First-principles data

At the Meep, on r²SCAN+U with the gap of HSE06 level, CuV₂O₆ (P1̄) shows a wire-grid extinction ratio at 193 nm of 42.9 dB. According to Meep, on r²SCAN with the gap of HSE06, Ba₂HfTiO₆ (P4mm) has a wire-grid extinction ratio at 193 nm of 19.0 dB and a wire-grid transmittance at 193 nm of 39 %. According to Meep, on r²SCAN with the gap of HSE06, Gd₂SiI₂ (P3̄m1) has a wire-grid extinction ratio at 193 nm of 27.5 dB and a wire-grid transmittance at 193 nm of 28 %. According to Meep, on r²SCAN, Sc₂Ni₂Zn (Immm) has a wire-grid extinction ratio at 193 nm of 9.7 dB and a wire-grid transmittance at 193 nm of 24 %. At the Meep, on r²SCAN+rVV10 level, Pd₅Se₈ (F4̄3m) (gap: HSE06, wavelength: 193, period: 100, width: 30, height: 225) shows a wire-grid extinction ratio at 193 nm of 36.3 dB and a wire-grid transmittance at 193 nm of 19 %. According to Meep, on PBEsol, half-Heusler MgCuSn (gap: HSE06, wavelength: 193, period: 100, width: 30, height: 150) has a wire-grid extinction ratio at 193 nm of 6.6 dB and a wire-grid transmittance at 193 nm of 24 %. According to Meep, on r²SCAN+rVV10, Ba₂Sn₂Bi (Cmmm) has a wire-grid extinction ratio at 193 nm of 11.5 dB and a wire-grid transmittance at 193 nm of 26 %. According to Meep, on r²SCAN with the gap of HSE06, NaAlSi₂N₄ (I4̄) has a wire-grid extinction ratio at 193 nm of 11.2 dB and a wire-grid transmittance at 193 nm of 46 %. At the Meep, on r²SCAN with the gap of HSE06 level, rhombohedral LaAlO3 (R-3c) shows a wire-grid extinction ratio at 193 nm of 7.1 dB and a wire-grid transmittance at 193 nm of 50 %. At the Meep, on r²SCAN+rVV10 level, TmPdP (Pnma) shows a wire-grid extinction ratio at 193 nm of 27.3 dB and a wire-grid transmittance at 193 nm of 28 %. At the Meep, on r²SCAN with the gap of HSE06 level, NiTaO4 (I41md) shows a wire-grid extinction ratio at 193 nm of 34.6 dB and a wire-grid transmittance at 193 nm of 26 %. At the Meep, on r²SCAN level, BiSc₂O₂ (I4/mmm) shows a wire-grid extinction ratio at 193 nm of 13.4 dB and a wire-grid transmittance at 193 nm of 27 %. According to Meep, on r²SCAN+U with the gap of HSE06, ferrous pseudobrookite (FeTi₂O₅) has a wire-grid extinction ratio at 193 nm of 45.7 dB and a wire-grid transmittance at 193 nm of 28 %. At the Meep, on PBEsol level, La₄SnBi₂ (I4̄2d) (gap: HSE06, wavelength: 193, period: 100, width: 30, height: 150) shows a wire-grid extinction ratio at 193 nm of 11.8 dB and a wire-grid transmittance at 193 nm of 29 %. At the Meep, on r²SCAN with the gap of HSE06 level, SrLa₂O₄ (Fd3̄m) shows a wire-grid extinction ratio at 193 nm of 17.7 dB and a wire-grid transmittance at 193 nm of 35 %. At the Meep, on r²SCAN+U with the gap of HSE06 level, α-Gd₂Mo₃O₁₂ (gap: HSE06, wavelength: 193, period: 100, width: 30, height: 90) shows a wire-grid extinction ratio at 193 nm of 23.4 dB and a wire-grid transmittance at 193 nm of 46 %. According to Meep, on r²SCAN, Sc2SiSe (Cmcm) has a wire-grid extinction ratio at 193 nm of 23.9 dB and a wire-grid transmittance at 193 nm of 30 %. At the Meep, on r²SCAN with the gap of HSE06 level, Sr₂PrSbO₆ (Fm3̄m) shows a wire-grid extinction ratio at 193 nm of 4.8 dB and a wire-grid transmittance at 193 nm of 67 %. According to Meep, on r²SCAN, NdGeH (Cmcm) has a wire-grid extinction ratio at 193 nm of 18.4 dB and a wire-grid transmittance at 193 nm of 29 %. At the Meep, on r²SCAN level, HfTiInN (P3̄m1) shows a wire-grid extinction ratio at 193 nm of 17.8 dB and a wire-grid transmittance at 193 nm of 28 %. According to Meep, on r²SCAN, FeIr₄Al₅ (P4/mmm) has a wire-grid extinction ratio at 193 nm of 37.6 dB and a wire-grid transmittance at 193 nm of 26 %. According to Meep, on r²SCAN+rVV10, BaIn₂Bi (Cmcm) has a wire-grid extinction ratio at 193 nm of 7.0 dB and a wire-grid transmittance at 193 nm of 26 %. At the Meep, on r²SCAN with the gap of HSE06 level, K2Er2B2TeO10 (P21/c) shows a wire-grid extinction ratio at 193 nm of 7.1 dB and a wire-grid transmittance at 193 nm of 63 %. According to Meep, on r²SCAN with the gap of HSE06, alpha-Mg₃Bi₂ has a wire-grid extinction ratio at 193 nm of 7.7 dB and a wire-grid transmittance at 193 nm of 27 %. At the Meep, on r²SCAN level, La₄As₃S (Cmmm) shows a wire-grid extinction ratio at 193 nm of 25.3 dB and a wire-grid transmittance at 193 nm of 30 %. At the Meep, on r²SCAN+U with the gap of HSE06 level, CuMg₇O₈ (P4/mmm) shows a wire-grid extinction ratio at 193 nm of 1.2 dB and a wire-grid transmittance at 193 nm of 89 %. At the Meep, on r²SCAN with the gap of HSE06 level, weberite-type Ba₂U₂O₇ shows a wire-grid extinction ratio at 193 nm of 17.1 dB and a wire-grid transmittance at 193 nm of 30 %. According to Meep, on r²SCAN, TcNi₇ (Fm3̄m) has a wire-grid extinction ratio at 193 nm of 13.4 dB and a wire-grid transmittance at 193 nm of 25 %. According to Meep, on r²SCAN, Ba₈In₂Ga (C2/m) has a wire-grid extinction ratio at 193 nm of -2.2 dB and a wire-grid transmittance at 193 nm of 10 %. At the Meep, on r²SCAN+U with the gap of HSE06 level, YCrO₃ (Pnma) shows a wire-grid extinction ratio at 193 nm of 20.7 dB and a wire-grid transmittance at 193 nm of 28 %. At the Meep, on r²SCAN level, SrGdBi (P4/nmm) shows a wire-grid extinction ratio at 193 nm of 14.7 dB and a wire-grid transmittance at 193 nm of 26 %. According to Meep, on r²SCAN, Ba3Ta2O7 (I4/mmm) has a wire-grid extinction ratio at 193 nm of 33.1 dB and a wire-grid transmittance at 193 nm of 28 %.